formula; space group; functional; remark; highest phonon wavenumber at q = 0 (without LO–TO splitting) [1/cm]
K1 Rb1 Te1; P4/nmm, no. 129; r2SCAN; without LO-TO splitting; 141
Ba1 Bi1 Hg1 Na1; F-43m, no. 216; PET-MAD-S 1.6 (machine-learned potential); without LO-TO splitting; 114